Simulation summary

An interstitial F atom in Ge4SeS3 (P-1) (an ordered alloy) was studied in r²SCAN+rVV10 with HSE06 band edges (remark: a lower state may be missing), where its ZPL energy for electron capture by the 0 charge state equals 0.92 eV and its d_FC (electron capture, initial charge state 0) equals 0.50 eV. P-for-Al substitution at the CSL interface of RuAl(110) and WC-type TaN(0001) (Ta-terminated) (one solute atom per 1.51 nm², matched at 6:10 surface cells, rotated by 24.7°, TaN strained by 1.6% and -0.5%) was studied in r2SCAN meta-GGA (remark: this method missed its lab check; an idealized interface, with no sites tried inside the TaN; the host has moments that may be an artifact; may not be fully relaxed; the conductor would break within itself first), where its Rice-Wang ΔW_sep per solute, solute retained on the cleaved TaN surface (< 0 embrittling) equals 1.35 eV and its solute-induced change in the work of separation per unit area, with the solute left on the TaN fracture surface equals 0.14 J/m2. an isolated Sn adatom at the A step of stepped Co(0001) (square microfacet) was studied in r²SCAN+rVV10, where its energy change for attachment to the step from the lower terrace, relative to the terrace site equals -0.673 eV. Within DD-r²SCAN, a substitutional N impurity at the O site in HfSiO4 (I4_1/amd) (net spin 0 μB at charge +5 and 1 μB at charge +4, in a metastable form at charge +4) (remark: it has rearranged away from the named sites; the same atoms are lower as another defect; a lower electronic state was found; an unsure charge correction; one vibration describes it poorly; such values missed their lab check) is found to have a Huang-Rhys parameter for charge state +5, from the relaxed geometry of charge state +4 of 57, an effective vibrational energy ħΩ of the charge +5 state along the +5/+4 configuration coordinate of 65 meV, a Huang-Rhys parameter for charge state +4, from the relaxed geometry of charge state +5 of 7.9, an effective vibrational energy ħΩ of the charge +4 state along the +5/+4 configuration coordinate of 59 meV and a PL FWHM (0 K, electron capture, initial charge +5) of 0.41 eV. Within r²SCAN with HSE06 band edges, interstitial Mn in CuAu-ordered GaAlAs2 (P-4m2) (an ordered alloy, with the pure elements as reservoirs) (remark: a lower state may be missing; not checked against measurements) is found to have an E_form (E_F at midgap) of 1.64 eV and an energetically most favorable charge state, Fermi level halfway between VBM and CBM of 2 e. Within dielectric-dependent r²SCAN hybrid on r²SCAN geometries, Zn on Ga's site at the Ga core of the Lomer edge dislocation in GaP (F-43m) (Burgers vector 1/2⟨110⟩, line along ⟨110⟩, glide plane (001), core structure: 5/7 ring, one defect per 15.4 Å of line) (remark: the same calculation in r2SCAN missed its lab check in Si; may be much too strong, as the cell's other dislocations add to the shear; includes the potential of a charged line, which depends on the cell; the crystal between the cell's cores is strongly sheared) is found to have a defect–dislocation interaction energy at defect charge q = -1, with attraction counted as positive of 0.06 eV. The band of the O-H stretch of OH bonded to Si (2 modes per cell) at the reacting site before the step O-H* + Hf(NMe2)4 → O-Hf(NMe2)3* + HNMe2 on Si0.5Ge0.5(100) with OH bonded to each dimer's Si and H bonded to its Ge, alternating from side to side along the dimer row (1.2 nm² cell) was studied in rev-vdW-DF2 (remark: one random arrangement of the alloy), where its avg. bond length (stretching bonds) equals 0.973 Å. An O atom (bonded to 3 In; to 4 In without the defect; 3.31 Å from the defect) at interstitial H (charge -1; as a hydroxyl; nearest metals In at 2.6 Å, In at 2.6 Å, In at 2.9 Å, In at 3.2 Å and In at 3.5 Å) in non-crystalline In-Ga oxide of metal composition In:Ga = 3:1 was studied in r2SCAN meta-GGA (remark: such values missed their lab check; a learned potential made the glass; metals trap two of the electrons, and in HSE06 such forms are almost never as stable as charge +1), where its electric quadrupole coupling constant C_Q of the O-17 nucleus equals -5.00 MHz and its electric-field-gradient (EFG) asymmetry η equals 0.75.